Within PET-OMat-S (machine-learned potential), Mo2W2PdPt7 (space group Pmm2) is found to have a transverse speed of sound in a polycrystal of 2.527 km/s and an elastic Debye temperature of 338.2 K.
The (001) surface of orthorhombic CdPb2S3 (space group No. 71) (6.1 Å film) was studied in r²SCAN, where its electron affinity equals 4.33 eV.
Within SevenNet-l3i5 (machine-learned potential), the (010) surface of monoclinic Hf2N2O (space group No. 11) (3.4 Å film) is found to have a surface energy of 1.16 J/m2.
Within PBEsol+U, tetragonal ordered Ti0.75Zr0.25O2 (space group No. 121) is found to have a volume of 10.2 Å³/atom.
Within PBEsol, monoclinic ordered BaScAuTe2.5Se0.5 (space group No. 6) is found to have an energy of mixing from BaScAuTe3 and BaScAuSe3 in the P21/m structure of 4.814 meV/atom.
The (001) surface of monoclinic NiCoSi2 (space group No. 4) (4.4 Å film) was studied in r²SCAN, where its density of states within about 0.2 eV of the Fermi level equals 0.508 states/eV per atom.
tetragonal Mo13Nb2Ta (space group No. 123) was studied in r²SCAN, where its bulk modulus equals 257 GPa.
monoclinic ReZrS4 (space group No. 12) was studied in BEEF-vdW (remark: doubtful: it includes the strain energy of another functional's geometry), where its formation energy equals -0.92 eV/atom.
Within r²SCAN, Se substituting for O in Cs3PtO4 (space group I4/mmm) (1 in 16) is found to have a density of states within about 0.4 eV of the Fermi level of 0.948 states/eV per atom.
La8Ge5Bi (space group I-4) was studied in r²SCAN, where its lattice constant a equals 9.500 Å and its lattice constant c equals 9.439 Å.
Within HISS, the (001) surface of scheelite-type VScO4 (5.3 Å film) is found to have an electron affinity of 4.21 eV.
Within PBEsol, a (100)-oriented slab of AuMoV2 (about 9 Å thick (on the ordered crystal's own axes)) is found to have a lattice constant a of 3.078 Å and a lattice constant b of 12.28 Å.
A Cd(Mg) center (site 3 of 3) in orthorhombic GaIn6Mg5 (space group No. 71) (10% Cd) was studied in r²SCAN, where its lattice constant a equals 4.540 Å, its lattice constant b equals 8.884 Å, its lattice constant c equals 13.49 Å, its mean distance from the doped site to its 12 nearest neighbours equals 3.189 Å and its change in volume per atom equals 0.362 %.
Within PBEsol, a (110) film of VMnAl2 (about 12 Å thick, with Si for the outermost Al) (remark: doubtful) is found to have a work function of 4.48 eV.
Within r²SCAN, the (010) surface of orthorhombic Pb3TeO4I2 (space group No. 38) (8.6 Å film) is found to have an ionization potential of 6.13 eV.
Within HISS, tetragonal Au2Nb5 (space group No. 139) is found to have a density of states within about 0.4 eV of the Fermi level of 0.708 states/eV per atom.